First-principles data

formula & space group & case & theory & ionisation energy [eV] \\
\hline
LaCuS$_2$ & #14 & (11$\bar{1}$) surface plane, outermost layer S, subsurface Cu, from the bulk band edges & HSE06 hybrid DFT & 5.47 \\